aqueous [Al(C2H4NO2)(H2O)4]²⁺, octahedral, singlet, ligand bound by 1 O on N and 1 carbonyl O, protonated at amide N; ligand, in any protonation state: acetohydroxamate; B3LYP-D4/C-PCM with no outer waters; bond length from Al to the ligand's O on N: 1.851 Å; bond length from Al to the ligand's carbonyl O: 1.888 Å; r_min(Al–O_water): 1.908 Å; Al–H2O bond length (max): 1.948 Å